bixbyite yttrium(III) oxide, Al(Y)-F(O), C1-symmetric defect with net charge -1 / RPBE at r2SCAN's lattice (remark: the structure may be metastable in r2SCAN) / interatomic distance d_Al–O from the defect Al, averaged over 3 adjacent O atoms: 1.849 angstrom / interatomic distance d_F–Y from the defect F, averaged over 2 adjacent Y atoms: 2.285 angstrom